Computed values

PET-OMAD-S (machine-learned potential) gives SrPb2 (P-3m1) a C44 of 21.10 GPa, a νH of 0.327, an aggregate compressional wave velocity VP of 2.381 km s⁻¹, an isotropic aggregate VS of 1.207 km s⁻¹ and a Debye temperature derived from elastic moduli of 124.6 K.
SevenNet-0 (machine-learned potential) gives BaNi2Ga (R-3m) a C44 of 11.23 GPa, a largest normal-mode wavenumber at the simulation cell's Brillouin-zone center of 225.8 cm⁻¹, a νH of 0.317, an aggregate compressional wave velocity VP of 3.609 km s⁻¹, an isotropic aggregate VS of 1.870 km s⁻¹ and a Debye temperature derived from elastic moduli of 222.9 K.